{"compound": "minium (Pb₃O₄)", "system": "based on the r2SCAN crystal structure", "experimental value": "band gap 2.25 eV (red lead)", "method": "HSE06", "calculated band gap E_g [eV]": 2.1}